r2SCAN+rVV10 gives a neutral vacant Mo site (Vac_Mo) (site 1 of 4) in Mo₄Se₇Te [P3m1] (48-atom simulation cell, with respect to the elemental phases) (remark: doubtful: it includes the strain energy of another functional's geometry) an E_form of 3.87 eV.
DFT-PBE predicts that neutral antisite Si on the Nb sublattice (Si_Nb) in NbTi₃Si₄ [Pmmm] (32-atom simulation cell, with respect to the elemental phases) (remark: doubtful: it includes the strain energy of another functional's geometry) has an E_form of 0.93 eV.
DFT (LDA) predicts that neutral antisite S on the Cl sublattice (S_Cl) in demicheleite-(Cl) (BiSCl) [Pnma] (24-atom simulation cell, with respect to the elemental phases) (remark: doubtful: it includes the strain energy of another functional's geometry) has an E_form of 2.42 eV.
PET-OMat-S (machine-learned potential) predicts that a neutral vacant W site (Vac_W) (next to 6 Ge and 4 Si) in W₄Ge₃Si₅ [Amm2] (24-atom simulation cell, with respect to the elemental phases) has an E_form of 2.57 eV.
RPBE gives neutral interstitial Pb (Pbᵢ) in PbGeSi₁₄ [P4̄2m] (32-atom simulation cell, with respect to the elemental phases) (remark: doubtful: it includes the strain energy of another functional's geometry) an E_form of 4.34 eV.
DFT-PBEsol gives a neutral vacant Al site (Vac_Al) (6-fold site) in theta-Al₂O₃ (30-atom cell, O-rich growth conditions) an E_form of 4.95 eV.
PBE+D3 predicts that a neutral vacant Sr site (Vac_Sr) (next to 1 S and 5 Se) in Sr₂SeS [P4/nmm] (32-atom simulation cell, with respect to the elemental phases) (remark: doubtful: it includes the strain energy of another functional's geometry) has an E_form of 6.85 eV.
DFT-PBE predicts that a neutral vacant Mg site (Vac_Mg) in MgZnO₂ [R3̄m] (28-atom simulation cell, with respect to the elemental phases) (remark: doubtful: it includes the strain energy of another functional's geometry) has an E_form of 7.38 eV.
PET-OMat-S (machine-learned potential) gives a neutral vacant Fe site (Vac_Fe) in filled skutterudite LaFe₄Sb₁₂ (34-atom simulation cell, with respect to the elemental phases) an E_form of 1.36 eV.
PET-OMAD-S+D3(BJ) (machine-learned potential) gives neutral antisite Se on the S sublattice (Se_S) in MoSSe [Pnma] (24-atom simulation cell, with respect to the elemental phases) an E_form of 0.60 eV.
MACE-MPA-0+D3(BJ) (machine-learned potential) predicts that neutral antisite Se on the Mo sublattice (Se_Mo) in MoWSe₄ [P3̄m1] (36-atom simulation cell, with respect to the elemental phases) has an E_form of 4.12 eV.
DFT (LDA) predicts that a neutral Au vacancy in L12 Pd3Au [Pm-3m] (32-atom cell, Au-rich) (remark: doubtful: it includes the strain energy of another functional's geometry) has an E_form of 2.36 eV.
PET-OMat-S (machine-learned potential) gives neutral antisite Bi on the Sb sublattice (Bi_Sb) in kyawthuite (BiSbO₄) (36-atom simulation cell, with respect to the elemental phases) an E_form of 2.39 eV.
MACE-MPA-0+D3(BJ) (machine-learned potential) predicts that neutral antisite Al on the Ga sublattice (Al_Ga) in GaAlO₃ [R3̄] (40-atom simulation cell, with respect to the elemental phases) has an E_form of -2.83 eV.
DFT (LDA) gives a neutral vacant Te site (Vac_Te) (site 3 of 3) in Zr₂SeTe₃ [P3m1] (24-atom simulation cell, with respect to the elemental phases) (remark: doubtful: it includes the strain energy of another functional's geometry) an E_form of 3.11 eV.
PET-MAD-S 1.6 (machine-learned potential) predicts that a neutral vacant Si site (Va_Si) in A15 V₃Si [Pm3̄n] (32-atom cell, Si-rich growth conditions) has an E_form of 4.82 eV.
r2SCAN+D3(BJ) predicts that neutral antisite Si on the Be sublattice (Si_Be) in chalcopyrite BeSiAs₂ (32-atom simulation cell, with respect to the elemental phases) (remark: doubtful: it includes the strain energy of another functional's geometry) has an E_form of 2.74 eV.
MACE-MPA-0 (machine-learned potential) gives neutral antisite Sn on the Si sublattice (Sn_Si) (3-fold site) in SnCSi [P3m1] (24-atom simulation cell, with respect to the elemental phases) an E_form of 0.68 eV.
MACE-MPA-0 (machine-learned potential) gives neutral antisite Hg on the Pd sublattice (Hg_Pd) in Cs₂PdHgI₆ [I4/mmm] (40-atom simulation cell, with respect to the elemental phases) an E_form of 0.05 eV.
AM05 predicts that a neutral vacant Al site (Vac_Al) in Nb₆AlGa [Pm3̄] (32-atom simulation cell, with respect to the elemental phases) (remark: doubtful: it includes the strain energy of another functional's geometry) has an E_form of 4.18 eV.
PBE+D3 predicts that a neutral vacant N site (Vac_N) in LiSrN [P4₂/mmc] (24-atom simulation cell, with respect to the elemental phases) (remark: doubtful: it includes the strain energy of another functional's geometry) has an E_form of 2.55 eV.
DFT (r2SCAN) gives a neutral interstitial C atom (Cᵢ) in TiPdGe [P31m] (27-atom simulation cell, with respect to the elemental phases) an E_form of 1.38 eV.
PET-OMat-S+D3(BJ) (machine-learned potential) gives a neutral vacant Zn site (Vac_Zn) (site 2 of 2) in Zn₂HfSnO₆ [R3] (40-atom simulation cell, with respect to the elemental phases) an E_form of 5.31 eV.
DFT-PBEsol predicts that a neutral O vacancy (2-fold site) in BaPbSn2O6 [Amm2] (30-atom cell, from the pure elements) has an E_form of 3.63 eV.